{"formula": "As4Ga3In4Sb3", "sg": "R3m, No. 160", "case": "at 6 GPa", "xc": "HSE06", "calculated E_gap [eV]": 0.93}
{"formula": "Li3POSe3", "sg": "Cm", "xc": "r2SCANh", "calculated E_gap [eV]": 3.19}
{"formula": "AgNiSn2", "sg": "P21/m, No. 11", "case": "-4.5% uniaxial strain along [010]", "xc": "HSE06", "calculated E_gap [eV]": 0.00}
{"formula": "NaSbO3", "sg": "Cmcm", "case": "+2% uniaxial strain along [010], other dimensions held", "xc": "r2SCAN", "calculated E_gap [eV]": 1.40, "experiment": "unstrained NaSbO3 (ilmenite, R-3): band gap 3.6 eV"}
{"formula": "Tl4Bi3Sb", "sg": "I4/mmm", "xc": "LDA", "calculated E_gap [eV]": 0.00}
{"formula": "Pb3SSe2", "sg": "C2/c, No. 15", "xc": "HSE06", "calculated E_gap [eV]": 0.84}
{"formula": "Pb3Te4Zn", "sg": "R-3m, No. 166", "xc": "HSE06", "calculated E_gap [eV]": 0.26}
{"formula": "Ge4HfMo2V3", "sg": "Amm2, No. 38", "xc": "OFR2", "calculated E_gap [eV]": 0.00}
{"formula": "KNbO6Ti2", "sg": "C2/m, No. 12", "xc": "HSE06", "calculated E_gap [eV]": 1.40}
{"formula": "UIr3", "sg": "Pm-3m", "xc": "HSE06", "calculated E_gap [eV]": 0.00, "experiment": "band gap 0 eV (AuCu3 type, a metal, no gap)"}
{"formula": "Cu2ZnSi2", "sg": "C2/m", "case": "+2% biaxial strain in the (001) plane", "xc": "HSEsol", "calculated E_gap [eV]": 0.00}
{"formula": "S6Sn2Zr", "case": "2D form", "xc": "HSEsol", "calculated E_gap [eV]": 1.77}